[r²SCAN+D3(BJ)] rhombohedral Hf1 Mg1 O6 Y2 (#146), neutral oxygen vacancy (site 1 of 2), 40 atoms per supercell, pure elements as reference: E_f = 7.26 eV
[DFT (r2SCAN)] cobalt diselenide (CoSe2), thin (100)-oriented layer, ca. 9 Å thick: density of states N(E) averaged over approximately EF ± 0.2 eV = 0.566 states/eV per atom
[DFT (PBEsol)] tetragonal Rh1 Sn4 (#125): mean atomic volume = 22.7 Å³ per atom
[B1WC] rhombohedral graphite (carbon), substitutional lithium dopant, sublattice concentration 1/64 (remark: doubtful: the cell's symmetry or starting geometry may have kept it from a lower structure): total spin moment per cell = 3 μ_B, largest on-site spin moment = 0.454 μ_B
[HISS] orthorhombic Cs2 Mn1 O4 Rb1 (#44): magnetization M = 0.25 μB per atom
[DFT (PBEsol)] monoclinic Ag2 Al1(010) surface (#8), 7.3 Å thick film: surface formation energy = 1.18 J m⁻²
[DFT (PBEsol)] tetragonal Al2 Si1 Zr1(100) surface (#139), 3.8 Å thick film: surface formation energy = 1.85 J m⁻²
[DFT (PBEsol)] zinc metagermanate ilmenite, cobalt at the zinc position, sublattice concentration 1/8: total spin moment per cell = 3 μ_B, largest on-site spin moment = 2.504 μ_B
[optPBE-vdW] CoPtSe4 (P2/m): bulk modulus = 55 GPa
[mBEEF] orthorhombic Mg2 N3 P1 (#36), bismuth at the phosphorus position, sublattice concentration 1/8 (remark: doubtful: it includes the strain energy of another functional's geometry): substitutional energy = 7.25 eV
[BEEF-vdW] YZrZn2 (Fm-3m), (110) surface, 4.8 Å film (remark: doubtful: it includes the strain energy of another functional's geometry): surface formation energy = 1.16 J m⁻²
[N12] Rb4RhO5 (I4), N substituting for O (site 1 of 2), 1 in 15: theoretical widest DOS gap near the Fermi level EF = 0.359 eV, theoretical highest occupied to lowest unoccupied eigenvalue gap = 0.359 eV
[hybrid DFT (HSE06)] monoclinic S5 Sc6 Se1(010) surface (#12), 16.5 Å thick film: theoretical Eg = 0.00 eV
[r²SCAN+D3(BJ)] rhombohedral Al1 In6 P5 Sb2 (#160), neutral antimony vacancy (next to 1 Al and 3 In), 42-site supercell (remark: doubtful: the moment doesn't fit the electron count, so bands are partly filled on this k-mesh): total spin moment per cell = 0.871 μ_B, largest on-site spin moment = 0.102 μ_B
[PET-MAD-S 1.6 (machine-learned potential)] tetragonal In2 Pd1 (#140), neutral indium vacancy, supercell of 24 atoms, under indium-rich conditions: E_f = 0.90 eV
[hybrid DFT (HSE06)] rhombohedral Ge1 Mn3 Ta2 (#166), neutral germanium vacancy, 24 atoms per supercell, pure elements as reference (remark: doubtful: it includes the strain energy of another functional's geometry): E_f = 3.01 eV